formula & symmetry & system & theory & remark & σn(T = 300 K) for direct multiphonon capture of an electron at a defect of charge +2 [cm²] & σn(T = 150 K) for direct multiphonon capture of an electron at a defect of charge +2 [cm²] & σn(T = 450 K) for direct multiphonon capture of an electron at a defect of charge +2 [cm²] & electron capture coefficient Cn at 300 K by direct multiphonon capture, initial charge state +2 [cm³/s] & Eσ for electron capture near 300 K, initial charge state q = +2 [eV] \\
\hline
4H-SiC & P63mc & Mg on Si's site next to Si on C's site, on the hexagonal site of Si and the quasi-cubic site of C, net spin 2 μB at charge +2 and 1 μB at charge +1, in a metastable form at charge +2 & HSE06 + one-dimensional multiphonon theory & it has rearranged away from the named sites; one charge is never the lowest (negative U); from an extrapolated curve; other routes probably dominate; such values missed their lab check badly, and real capture can be far faster & 5.7e-24 & 1.5e-24 & 3e-23 & 1.1e-16 & 0.08 \\